Formula & Space group & System & Method & Remark & Spin-up minus spin-down p occupation in the atom's PAW sphere [electrons] \\
\hline
wurtzite GaN & P63mc & Mn on Ga's site next to a vacancy of Ga, charge +2, spin 5/2, about Cs symmetry, nucleus: N with 3 Ga at 1.93 to 1.94 Å, 5.13 Å from the atom with the most spin & HSE06 & a state with opposed spins is lower; the ground state is unsure & 0.549 \\
m-HfO$_{2}$ & - & tungsten–hydrogen defect pair ($\mathrm{W_{Hf}}$–$\mathrm{H_{i}}$), charge -1, spin 1, about C1 symmetry, nucleus: O with 3 Hf at 2.15 to 2.19 Å and 1 W at 2.28 Å, 2.28 Å from the atom with the most spin & HSE06 & - & 0.020 \\
AlN & - & beryllium–calcium defect pair ($\mathrm{Be_{Al}}$–$\mathrm{Ca_{Al}}$), charge -1, spin 1/2, about C1 symmetry, nucleus: N with 1 Be at 1.79 Å, 2 Al at 1.90 to 1.92 Å and 1 Ca at 2.21 Å, with the most spin & HSE06 & - & 0.494 \\